Calculated properties

CdSe (P4_2/mnm, tetragonal), (100) facet, 11.1 Å thick layer by MACE-MPA-0 (machine-learned potential) -> surface energy γ 0.16 J/m²
Mg4Ag5Bi (P4/mmm), Sb substituting for Bi, 1 in 4 by r2SCAN -> substitutional energy 0.08 eV
CdZn3Si2O8 (Imm2) by HSE06 -> calculated width of the largest electronic gap close to EF 3.445 eV, calculated energy gap between occupied and unoccupied states 3.445 eV
beta-NiAl, vanadium substituting for nickel, 1/16 substitution by r2SCAN -> cell parameter a 2.877 Å, ⟨d⟩ from the doped site to its 8 NNs 2.541 Å, change in cell volume per atom 1.535 %
Sr2In (P31m, trigonal), Mg_In (6-fold site), 1/9 substitution by r²SCAN+D3(BJ)-ATM -> substitutional energy 1.52 eV
CoPt2Si3 (P2_1/m, monoclinic) by WC -> electronic density of states near the Fermi level (within about 0.4 eV) 0.274 states/eV per atom
RaS2 (C2/c), (010) surface, 9.6 Å film by HSE06 (remark: doubtful: it includes the strain energy of another functional's geometry) -> surface energy γ 0.54 J/m²
La2ScTaO7 (Imma, orthorhombic) by DD-r²SCANH -> calculated width of the largest electronic gap close to EF 5.893 eV, calculated energy gap between occupied and unoccupied states 5.893 eV
Ag5Al2 (R-3m), (0001) surface, 15.8 Å film by r²SCAN+D3(BJ)-ATM (remark: doubtful) -> E_vac − EF 4.48 eV
Ba2SrMg (P4/mmm, tetragonal), (110) facet, 18.3 Å thick layer by HSE06 (remark: doubtful: it includes the strain energy of another functional's geometry) -> surface energy γ 0.37 J/m²
Ni7Al (Fm-3m, cubic) by r2SCAN -> electronic density of states near the Fermi level (within about 0.4 eV) 0.970 states/eV per atom, spin polarization near EF -61.41 %, max. atomic spin moment ms 0.826 μ_B
ZrSn4S10, P substituting for S (site 2 of 5) in a sheet, 1 in 20 by PBEsol (remark: doubtful) -> substitutional energy 2.29 eV
L12 TaCo3 (Pm-3m, cubic) by r²SCAN+rVV10 -> electronic density of states near the Fermi level (within about 0.4 eV) 0.806 states/eV per atom
V3PtN (C2/m), (100) surface, 8.8 Å film by r²SCAN+SOC -> electronic density of states near the Fermi level (within about 0.2 eV) 0.881 states/eV per atom
Sc4Pt2Ag (R-3m, rhombohedral), (10-11) facet, 7.9 Å thick layer by BEEF-vdW -> electronic density of states near the Fermi level (within about 0.2 eV) 1.122 states/eV per atom
CaHgO2 (P6_3/mmc, hexagonal), (11-20) facet, 7.1 Å thick layer by r2SCAN -> surface energy γ 0.67 J/m²